## In8P4As3Sb in P3m1, S substituting for As (site 3 of 3), 1 in 9
r2SCAN+SOC results
remark: doubtful: it includes the strain energy of another functional's geometry
substitution energy E_sub: 0.22 eV

## Mg2Ir2Al in No. 71, (010)-oriented surface, t_film = 5.6 Å
PBEsol results
surface energy: 2.18 J/m2

## Cu6InO8 in No. 225, Cd incorporated on the In sublattice, 1 out of 4
r2SCAN results
DOS within ~0.4 eV of EF: 0.439 states/eV per atom

## Mg4ZnIn5 in No. 2, (001)-oriented surface, t_film = 13.5 Å
HSE06 results
workfunction: 3.88 eV

## CsTlTeSe2 in No. 12, (010)-oriented surface, t_film = 8.1 Å
HSE06 results
calculated bandgap energy: 0.59 eV

## MgScNO in No. 123, neutral N monovacancy, 32 atoms per supercell, pure elements as reference
HSE06 results
remark: doubtful: it includes the strain energy of another functional's geometry
defect formation energy: 4.57 eV

## Fe2Co4NiPd3 in No. 1
r2SCAN results
calculated bandgap energy: 0.00 eV

## Ca3Ir2Si4 in No. 12, neutral Ir self-interstitial, 27 atoms per supercell, pure elements as reference
HSE06 results
remark: doubtful: it includes the strain energy of another functional's geometry
defect formation energy: 0.74 eV

## GdNi2O4 in I41/a, neutral O vacancy, 28-atom cell
PBEsol results
average outward relaxation of the first-neighbor shell around the defect: -0.019 Å
greatest distance moved by any host atom: 0.202 Å

## Ga4Al4As6BiSb in No. 6
HSE06 results
calculated bandgap energy: 0.20 eV

## Ga4AlP4Sb in No. 8
SevenNet-l3i5 (machine-learned potential) results
compression modulus: 67 GPa

## TiGe2, (0001) film, about 11 Å thick, with V for the outermost Ti
PBEsol results
net magnetic moment μ: 0.17 μ_B/atom

## InAt3 in No. 12, Hg incorporated on the In sublattice, 1 out of 8
r2SCAN+D3(BJ)-ATM+SOC results
remark: doubtful: it includes the strain energy of another functional's geometry
substitution energy E_sub: 1.10 eV

## Ti4FeZn in No. 123, (110)-oriented surface, t_film = 10.4 Å
SevenNet-l3i5 (machine-learned potential) results
surface energy: 1.38 J/m2

## Y6ScGaN8 in No. 166, C incorporated on the N sublattice (site 2 of 4), 1 out of 24
PBEsol results
remark: doubtful: the moment doesn't fit the electron count, so bands are partly filled on this k-mesh
total spin moment ms of the cell: 0.760 μB
largest atomic spin magnetic moment: 0.351 μB

## Ge6SiC in P1
r2SCAN results
DOS within ~0.4 eV of EF: 0.091 states/eV per atom

## hexagonal InGaO3, Ir incorporated on the Ga sublattice, 1 out of 6
r2SCAN results
cell length a: 3.324 Å
c-axis lattice parameter: 12.05 Å
mean dopant-site bond length (CN = 5): 2.045 Å
relative change in volume per atom: 1.496 %

## Cu4AlGa3O8 in No. 12
PBEsol results
ΔH_mix relative to CuAlO2 (P63/mmc) and CuGaO2 (P63/mmc): 5.849 meV per atom

## Y2Rh2Au in No. 127, (100)-oriented surface, t_film = 7.1 Å
WC results
remark: doubtful: it includes the strain energy of another functional's geometry
surface energy: 1.61 J/m2

## Sr2Pd4PSb3 in No. 115, As incorporated on the P sublattice, 1 out of 4
r2SCAN+rVV10+SOC results
DOS within ~0.4 eV of EF: 0.461 states/eV per atom

## PtV2Se6 in C2/m, sheet, 1 layer
rVV10 results
net magnetic moment μ: 0.25 μ_B/atom

## LaCu2As2 in No. 69
PBEsol results
DOS within ~0.4 eV of EF: 0.365 states/eV per atom

## Zr4SiC2 in No. 11, neutral Zr monovacancy (16-fold site), 28-atom supercell
MS-B86bl results
DOS within ~0.4 eV of EF: 0.490 states/eV per atom

## AlIn3Ga6P10 in No. 1
HSE06 results
remark: doubtful
electron effective mass m*: 0.37 m_0

## MgHfNi2Bi2 in No. 122, (110)-oriented surface, t_film = 8.7 Å
PBEsol results
nearest-neighbor distance averaged over all atoms: 2.576 Å
geometric slab thickness excluding atomic radii: 6.973 Å
min. internuclear distance: 2.446 Å

## Nb5Se4 in No. 87
PET-OMat-S (machine-learned potential) results
volume: 19.2 Å³ per atom

## K2CdO2 in No. 60, (010)-oriented surface, t_film = 12.3 Å
HSE06 results
surface energy: 0.59 J/m2

## LaIrSbO in No. 129, (100)-oriented surface, t_film = 8.4 Å
r2SCAN results
DOS within ~0.2 eV of EF: 0.215 states/eV per atom

## Fe2RhAu5Al4 in No. 139
PBEsol results
volume: 14.9 Å³ per atom

## Sc4Ni8Pt8Zn3Au in No. 42
r2SCAN results
volume: 14.7 Å³ per atom

## Mg2PN3 in No. 36, Nb incorporated on the Mg sublattice, 1 out of 12
LDA results
remark: doubtful: it includes the strain energy of another functional's geometry
substitution energy E_sub: 4.31 eV

## Ba2PtCu in R3m
HSE06 results
remark: doubtful: it includes the strain energy of another functional's geometry
formation energy per atom: -0.51 eV atom⁻¹